Calculated properties

Mn3Fe8Si5 (Pm-3m) by r2SCAN => shear modulus μ 150 GPa, Young modulus 371 GPa, Poisson's ratio 0.24, crystal density 7.35 g/cm3, incompressibility K 236 GPa, universal elastic anisotropy (A_U) 0.34
Ta5GaGe2 (I4/mcm) by r2SCAN => shear modulus μ 126 GPa, Young modulus 315 GPa, Poisson's ratio 0.25, crystal density 14 g/cm3, incompressibility K 211 GPa, universal elastic anisotropy (A_U) 0.05
Ag2CdSiSe4 (I-42m) by r²SCAN+rVV10 => shear modulus μ 12.7 GPa, Young modulus 35.6 GPa, Poisson's ratio 0.40, crystal density 5.52 g/cm3, incompressibility K 57.5 GPa, universal elastic anisotropy (A_U) 0.48
MgBe2S3 (Cc) by r2SCAN => shear modulus μ 43.0 GPa, Young modulus 110 GPa, Poisson's ratio 0.28, crystal density 2.27 g/cm3, incompressibility K 81.4 GPa, universal elastic anisotropy (A_U) 0.60
C7H16ClNO4 (P21) by r²SCAN+rVV10 => shear modulus μ 8.3 GPa, Young modulus 21.9 GPa, Poisson's ratio 0.32, crystal density 1.52 g/cm3, incompressibility K 17.9 GPa, universal elastic anisotropy (A_U) 1.1
TaCuGaAl (Pmmm) by r2SCAN => shear modulus μ 93.3 GPa, Young modulus 234 GPa, Poisson's ratio 0.25, crystal density 9.72 g/cm3, incompressibility K 159 GPa, universal elastic anisotropy (A_U) 0.06
HfRuGe (P-62m) by r2SCAN => shear modulus μ 102 GPa, Young modulus 261 GPa, Poisson's ratio 0.29, crystal density 12 g/cm3, incompressibility K 203 GPa, universal elastic anisotropy (A_U) 0.04
La2Rh3IrSi4 (P-4m2) by r2SCAN => shear modulus μ 89.1 GPa, Young modulus 219 GPa, Poisson's ratio 0.23, crystal density 8.39 g/cm3, incompressibility K 131 GPa, universal elastic anisotropy (A_U) 0.64
ZnFeSn2O6 (P1) by r²SCAN+U => shear modulus μ 51.4 GPa, Young modulus 139 GPa, Poisson's ratio 0.36, crystal density 6.51 g/cm3, incompressibility K 152 GPa, universal elastic anisotropy (A_U) 1.7
ordered YMg0.5Zn1.5Ga2 (P-4m2) by r2SCAN => shear modulus μ 49.0 GPa, Young modulus 122 GPa, Poisson's ratio 0.24, crystal density 6.03 g/cm3, incompressibility K 79.4 GPa, universal elastic anisotropy (A_U) 0.06
HgBi2 (P-3m1) by r²SCAN+rVV10 => shear modulus μ 12.3 GPa, Young modulus 32.0 GPa, Poisson's ratio 0.30, crystal density 10.7 g/cm3, incompressibility K 26.3 GPa, universal elastic anisotropy (A_U) 4.3
YVGe (P4/nmm) by r2SCAN => shear modulus μ 60.8 GPa, Young modulus 152 GPa, Poisson's ratio 0.25, crystal density 6.05 g/cm3, incompressibility K 101 GPa, universal elastic anisotropy (A_U) 1.1
V8Sn (I4/mmm) by r2SCAN => shear modulus μ 63.6 GPa, Young modulus 169 GPa, Poisson's ratio 0.33, crystal density 6.82 g/cm3, incompressibility K 163 GPa, universal elastic anisotropy (A_U) 0.18
LiGa(NH2)4 (P21) by r²SCAN+rVV10 => shear modulus μ 7.8 GPa, Young modulus 20.2 GPa, Poisson's ratio 0.29, crystal density 1.97 g/cm3, incompressibility K 15.9 GPa, universal elastic anisotropy (A_U) 3.4
wurtzite-stannite Cu2HgGeS4 (Pmn21) by r2SCAN => shear modulus μ 29.3 GPa, Young modulus 77.8 GPa, Poisson's ratio 0.33, crystal density 5.51 g/cm3, incompressibility K 75.3 GPa, universal elastic anisotropy (A_U) 0.29; vs observed: density = 5.5185 g/cm³ (high-temperature orthorhombic, calculated from X-ray cell)
InSbO3 (R-3) by r²SCAN+rVV10 => shear modulus μ 23.0 GPa, Young modulus 57.6 GPa, Poisson's ratio 0.25, crystal density 5.68 g/cm3, incompressibility K 22.6 GPa, universal elastic anisotropy (A_U) 5.5
La4Pt3Ag (Pmm2) by r2SCAN => shear modulus μ 18.3 GPa, Young modulus 51.1 GPa, Poisson's ratio 0.39, crystal density 9.94 g/cm3, incompressibility K 78.2 GPa, universal elastic anisotropy (A_U) 0.78
La6As2P3Se (C2/m) by r²SCAN+rVV10 => shear modulus μ 46.2 GPa, Young modulus 115 GPa, Poisson's ratio 0.25, crystal density 5.65 g/cm3, incompressibility K 76.5 GPa, universal elastic anisotropy (A_U) 0.88
nitromagnesite (Mg(NO3)2·6H2O) by r²SCAN+rVV10 => shear modulus μ 8.3 GPa, Young modulus 22.4 GPa, Poisson's ratio 0.34, crystal density 1.77 g/cm3, incompressibility K 21.7 GPa, universal elastic anisotropy (A_U) 2.1; vs observed: density = 1.64 g/cm³ (monoclinic, 298 K)
Ti4InC2Bi (P-6m2) by r2SCAN => shear modulus μ 81.9 GPa, Young modulus 203 GPa, Poisson's ratio 0.24, crystal density 7.24 g/cm3, incompressibility K 129 GPa, universal elastic anisotropy (A_U) 0.08
Sr2Pd6AlP (R-3m) by r2SCAN => shear modulus μ 24.6 GPa, Young modulus 67.8 GPa, Poisson's ratio 0.38, crystal density 7.12 g/cm3, incompressibility K 93.7 GPa, universal elastic anisotropy (A_U) 1.2
C12H9ClMnN8 (P-1) by r²SCAN+rVV10 => shear modulus μ 4.1 GPa, Young modulus 11.0 GPa, Poisson's ratio 0.34, crystal density 1.73 g/cm3, incompressibility K 9.3 GPa, universal elastic anisotropy (A_U) 4.7
PdCrO2 (R-3m) by r²SCAN+U => shear modulus μ 73.0 GPa, Young modulus 194 GPa, Poisson's ratio 0.33, crystal density 7.04 g/cm3, incompressibility K 177 GPa, universal elastic anisotropy (A_U) 1.3
WRh2Zn (P4/mmm) by r2SCAN => shear modulus μ 120 GPa, Young modulus 309 GPa, Poisson's ratio 0.29, crystal density 13.5 g/cm3, incompressibility K 239 GPa, universal elastic anisotropy (A_U) 0.51